Formula  Space group  Functional  Calculated E_g (direct) [eV]
Al4B3P7  Cm  HSE06  1.671